DFT results

* Cd3CaO4 (space group Cmmm): PBE0 calculated min. direct gap 2.213 eV
* GaB3N2P2, freestanding sheet: DFT-r2SCAN calculated min. direct gap 2.352 eV
* BaYNaSe3 (space group Cmcm): evGW0@r²SCAN calculated min. direct gap 3.163 eV
* LiTaO3 (space group Pm-3m): DFT-HSE06 calculated min. direct gap 4.659 eV, G_VRH 115.6 GPa, Young's modulus (Voigt–Reuss–Hill average) 294.9 GPa, c11 496.4 GPa, c12 80.59 GPa, c44 76.30 GPa [experiment: LiTaO3 (R3c): smallest direct gap 4.9 eV (298 K), Young's modulus 200 GPa (approximate value); LiTaO3 (trigonal, R3c): shear modulus 92.02 GPa (298 K, Hill average of measured adiabatic single-crystal elastic constants)]
* CO2-III (space group Cmce), at 2 GPa: rev-vdW-DF2 calculated min. direct gap 7.271 eV
* potassium silver gold arsenide (K3Ag2AuAs2) (space group #12): HSEsol calculated min. direct gap 1.468 eV
* β-krypton difluoride (space group #136), at 3 GPa: GLLB-SC calculated min. direct gap 5.349 eV
* C6H3Cl3 (space group #15), at 4 GPa: HSE06+D3 calculated min. direct gap 4.228 eV, hole conductivity effective mass (directional harmonic mean) 1.384 m₀
* potassium sodium tantalum oxide (KNaTa2O6) (space group #38), +3% isotropic strain within the (100) plane: HSE06@PBE calculated min. direct gap 4.795 eV
* magnesium cadmium mercury telluride (Mg2CdHgTe4) (space group #82), +3% biaxial strain in (001), no Poisson relaxation: DD-RSH-CAM calculated min. direct gap 1.756 eV
* Pb4SnS2Te3 (space group #107), +1.6% isotropic strain within the (001) plane: vdW-DF calculated min. direct gap 0.347 eV
* CaNb2Se6 (space group C2/m): PBEsol0 calculated min. direct gap 1.871 eV
* LaClAt2 (space group #160), +2% isotropic strain within the (0001) plane: HSE06+D3 calculated min. direct gap 2.942 eV, hole conductivity effective mass (directional harmonic mean) 0.537 m₀
* indium scandium aluminum nitride (InScAl2N4) (space group #119): DFT-HSE06 calculated min. direct gap 3.426 eV
* Al2Ga3As4Sb (space group #8): vdW-DF3-opt1 calculated min. direct gap 0.601 eV
* SnHfS2Se2 (space group #164): PBE0 calculated min. direct gap 2.812 eV
* CsAgCdSe2 (space group I-4m2): DFT-HSE06 calculated min. direct gap 1.736 eV, median photon energy of the optical transitions 6.209 eV
* Sn2Ca3GeF18 (space group #155), in the Sr3Sn2GeF18 lattice: GW (G0W0@r²SCAN) calculated min. direct gap 9.788 eV, median photon energy of the optical transitions 18.43 eV
* In3BP4 (space group #44), +2.4% biaxial strain in (001), no Poisson relaxation: DFT-r2SCAN (remark: doubtful: the gap is so narrow that the bands may be crossed or inverted) calculated min. direct gap 0.250 eV
* HfTiO4 (space group Cmmm): DFT-PBEsol calculated min. direct gap 2.213 eV
* Tl5Br4I (space group #12), +3% biaxial strain in (001), no Poisson relaxation: evGW0@PBEsol calculated min. direct gap 3.519 eV
* Pd2TeSeO6 (space group #8), +1% axial strain in the [010] direction: GW (G0W0@HSE06) calculated min. direct gap 3.084 eV
* copper tin molybdenum sulfide (Cu6SnMoS8) (space group #216): AM05 calculated min. direct gap 0.765 eV
* Al3In2PAs4 (space group #44): DFT-PBEsol calculated min. direct gap 1.000 eV